Simulation summary

Task: estimate the DD-PBE0 result for interstitial H in non-crystalline InGaZnO4 (168-atom model no. 4, E_F = E_CBM, chemical potential from ½H2) (remark: a learned potential made the glass; not checked against measurements).
Answer: formation energy at the most stable site (charge +1) -0.74 eV and formation energy at the most stable site (charge -1, counting only the hydride at -1) 0.25 eV

Q: What does HSE06 (relaxed in HSE06) give for an O vacancy in amorphous In-Ga-Zn oxide (In:Ga:Zn = 5:1:6) (162-atom sample no. 7, Fermi level at the conduction band minimum, against ½O2) (remark: a learned potential made the glass; not checked against measurements)?
A: The formation energy at the most stable site (charge 0) is 2.34 eV.